Calculated properties

orthorhombic InAu$_3$Sn(100) surface in Pmmn, film thickness 7.4 Å by BLYP (remark: doubtful: it includes the strain energy of another functional's geometry) -> E$_{surf}$ 0.35 J m-2
PtAgBi2 in P-3m1, (10-10) surface, 7.7 Å film by PBEsol -> DOS within ~0.2 eV of E$_F$ 0.467 states/eV per atom
monoclinic Rb$_2$Zn$_3$O$_4$ in C2/c by r2SCAN -> calculated largest energy gap near the Fermi level 2.028 eV, calculated energy of the lowest unoccupied state relative to the highest occupied state 2.028 eV
fcc Ni(111) surface, film thickness 12.0 Å by r2SCAN -> magnetization M 0.76 μB/atom
tetragonal Ti$_2$Ir$_2$Sn in P4/mbm, neutral vacant titanium site, cell size N$_{atoms}$ = 30 by PBEsol -> DOS within ~0.4 eV of E$_F$ 0.583 states/eV per atom
orthorhombic Mn$_2$CoB$_2$ in Cmmm by PBEsol -> bulk modulus 234 GPa
monoclinic FePd$_3$Au in C2/c by MACE-MPA-0 (machine-learned potential) -> bulk modulus 159 GPa
MgCuO2 in P4/mmm by PBEsol -> cell volume per atom 9.2 Å^3/atom
tetragonal LaPdNiSb$_2$ in P4/nmm, neutral vacant nickel site, cell size N$_{atoms}$ = 30 by r2SCAN -> DOS within ~0.4 eV of E$_F$ 0.443 states/eV per atom
orthorhombic Ag$_2$GeO$_3$(100) surface in Cmc2$_1$, film thickness 4.8 Å by HSE06 -> calculated E$_g$^dir 2.645 eV
rhombohedral Sc$_7$NiI$_{12}$ in R-3, neutral vacant iodine site (site 1 of 2), cell size N$_{atoms}$ = 40 by r2SCAN+rVV10 -> total magnetic moment per cell 3 Bohr magnetons, maximum spin magnetic moment on a single atom 0.697 Bohr magnetons
tetragonal V$_5$MoFe$_4$(110) surface in P4/mmm, film thickness 8.2 Å by MACE-MPA-0 (machine-learned potential) -> E$_{surf}$ 2.42 J m-2